We ran the filling of voids (r2SCAN+U), in part estimated by learned potentials on FeAsO4 in Cmcm (element: Li) and found that its energy above rivals once filled with Li is 32 meV per atom.